First-principles data

HfO2 (polar orthorhombic Pca2₁) doped with Sr on 6.25% of the cation sublattice and charge-balanced by vacancies on 3.12% of O sites, εxx = εyy = +2% referred to the polar phase's (001) plane, this phase's own lowest-energy orientation, one SQS realization, Hf30Sr2O62; HSE06 on r2SCAN+rVV10 geometries (remark: not checked against measurements); highest occupied energy level vs. that of the ferroelectric Pca2_1 film, aligned on the anions -0.03 eV; conduction band minimum relative to that of the polar Pca21 film (aligned at the anions) 0.07 eV